[DFT (LDA)] Co3NiSi8 (Pmmm), +2% biaxial strain in the (001) plane (remark: doubtful: the average over energy may be far from the value at the Fermi level itself, and can even change the other way): density of states within about 0.4 eV of the Fermi energy = 0.281 states/eV per atom
[PET-OMat-S (machine-learned potential)] Ni4GeSi (Pmc2_1, orthorhombic), biaxially strained by -1.6% in the (100) plane: strain-induced change in total energy = 4.437 meV atom⁻¹, mean biaxial stress (tension positive) = -4.069 GPa
[DFT (PBE)] CoNi3Si8 (Pmmm), +1% biaxial strain in the (001) plane (remark: without LO-TO splitting): highest Γ-point phonon frequency = 400 1/cm
[DFT (r2SCAN)] Ta-W-Co compound TaWCo6 (P4/mmm, tetragonal) (remark: doubtful: it includes the strain energy of another functional's geometry): heat of formation = 0.03 eV per atom